DFT results

[r2SCAN+rVV10] orthorhombic TaCoS₅ (space group #63): ρ = 5.278 g/cc, average nearest-neighbor distance ⟨d_NN⟩ = 2.296 angstrom, unit-cell edge length a = 3.249 angstrom, b-axis lattice constant = 11.72 angstrom, length of lattice vector c = 13.22 angstrom, average distance from the S site to its first coordination shell = 2.292 angstrom
[revTPSS] trigonal BaYCu₂Pb₂ (space group #164): cell volume per atom = 26 Å3/atom
[DFT-PBEsol] trigonal Nb₃CrAl₂C₂ (space group #156): compression modulus = 186 GPa
[evGW0@r2SCAN] orthorhombic Ag₂MgSnS₄ (space group #40): calculated VBM–CBM gap = 1.4 eV
[GFN1-xTB (tight binding)] rhombohedral PbSi₇C₃Ge₅ (space group #160): density of states within about 0.4 eV of the Fermi energy = 0.101 states/eV per atom
[DFT (LDA)] InGaNAs (space group Pm): formation energy per atom = -0.1 eV atom⁻¹
[SevenNet-l3i5 (machine-learned potential)] orthorhombic MnRhGa (space group #62) (remark: not the ground state; without LO-TO splitting): top zone-centre optical mode = 259 cm^-1
[DFT-PBEsol] dhcp cobalt metal (space group #194), AFM stacking of FM (112̄0) layers: net magnetic moment μ = 0.0 Bohr magnetons per atom [observed: Co (phase not stated): saturation moment per atom 1.72 μB (at absolute zero)]